Crystal, Method, Remark, Total dielectric constant (electronic + ionic)
amorphous Zn0.43In0.37Si0.2O1.39, r²SCAN, a learned potential made the glass, 12.6
amorphous La0.39Hf0.37Al0.24O1.69, r²SCAN, a learned potential made the glass, 20.4
amorphous Se0.61Ga0.25Ge0.14, r²SCAN, a learned potential made the glass, 12.2
amorphous Ta0.6Pb0.33Si0.07O1.97, r²SCAN, a learned potential made the glass, 16.7